Compound, Symmetry, System, Theory, Remark, Ionization potential (IP) [eV]
trigonal BiBr3, P-31m, "nanosheet, 1 layer", PBE+D3(BJ), -, 7.18
Pt4Se3S3Te2, -, nanosheet, PBE+D3(BJ), doubtful, 4.83
CuPt-ordered GaAlAs2, -, "(11-20) slab, 8.0 Å film", GGA-PBE, -, 5.17
monoclinic HfTiN2Cl2, P21/m, "nanosheet, 2 layers", HSE, -, 6.99
monoclinic HfTiO4, P2/c, "(001) slab, 5.1 Å film", HSE, -, 7.13
ZrO2, Pnma, "(010) surface, 3.4 Å film", PBE0@PBE, -, 8.76
hexagonal HgZnS2, P63mc, "(10-10) slab, 6.8 Å film", GGA-PBEsol, -, 5.54
rock-salt PbSe, Fm-3m, "(001) slab, 18.3 Å film", HSE06@PBE, -, 4.63